DFT results

PET-OMAD-S (machine-learned potential) gives CaCuP in No. 194 (uniaxial [0001] strain of +1.5%) a total energy per atom referenced to zero strain of 0.929 meV atom⁻¹ and a stress along the uniaxial loading direction (positive for tension) of 1.154 GPa.